First-principles data

When vanadium at the Ta position in Ti3TaIn2 [No. 123] (1/4 substitution) is calculated with PBEsol, the density of states within about 0.4 eV of the Fermi energy is 0.898 states/eV per atom. We ran HSE12s on WMoSi2 [P4mm] and found that its density of states within about 0.4 eV of the Fermi energy is 0.262 states/eV per atom.